compound	symmetry	system	theory	remark	substitutional energy [eV]
SnSSe	I41md, no. 109	Bi_{Sn}, 1 out of 8	DFT-PBEsol	-	0.9
ordered Sn0.1875Si0.3125Ge0.5	Pmm2, no. 25	substitutional vanadium impurity at the Si site (site 3 of 4), 1 out of 10	LAK	doubtful: it includes the strain energy of another functional's geometry	1.4
TiZrNTe2	-	Sb_{Zr} in a sheet, 1 out of 7	r2SCAN+D3(BJ)	doubtful: it includes the strain energy of another functional's geometry	5.1
chalcopyrite CuGaSe2	I-42d	Pb substituting for Ga, 1 in 8	DFT (LDA)	-	1.5